Task: estimate the AM05 result for AgNiO<sub>2</sub> (silver nickelate) in No. 15.
Answer: net magnetization 0.2 μ_B/atom

Task: estimate the rVV10 result for Ti<sub>2</sub>Nb<sub>3</sub>Co<sub>5</sub> in No. 123 (on the lattice of Ti2Nb3Ru5).
Answer: net magnetization 0.7 μ_B/atom

Q: What does HSE12 give for RbCuCoTe<sub>2</sub> in No. 119?
A: The net magnetization is 0.6 μ_B/atom.

Task: estimate the BEEF-vdW result for Sc8Ru2ZnHg in I4/mmm.
Answer: net magnetization 0.1 μ_B/atom

Task: estimate the LDA (VWN) result for RuCo<sub>5</sub>Cu<sub>2</sub> in No. 71.
Answer: net magnetization 1.0 μ_B/atom

Q: What does HISS give for PuPt<sub>2</sub> in No. 227?
A: The net magnetization is 1.7 μ_B/atom.

Task: estimate the HISS result for Sm4SbSe3 in I4/mmm (remark: doubtful: the cells may be in different spin or electronic states, so their differences needn't come from the stated change).
Answer: net magnetization 2.9 μ_B/atom

Task: estimate the GGA-PBEsol result for FeCoPtAu<sub>5</sub> in No. 25.
Answer: net magnetization 0.6 μ_B/atom

Q: What does HSE06 give for Mn<sub>2</sub>CoPdNi<sub>2</sub> in No. 123 (at 4 GPa) (remark: doubtful: the cell isn't fully relaxed)?
A: The net magnetization is 2.1 μ_B/atom.

Q: What does WC give for PdCoPt<sub>4</sub> in No. 47?
A: The net magnetization is 0.5 μ_B/atom.

Q: What does HISS give for LaMnSbO6 in P312 (-2% biaxial strain in the (0001) plane)?
A: The net magnetization is 0.3 μ_B/atom.

Task: estimate the HSE06 result for Co<sub>2</sub>Ge (dicobalt germanide) in No. 189 (remark: doubtful: the cell isn't fully relaxed).
Answer: net magnetization 1.1 μ_B/atom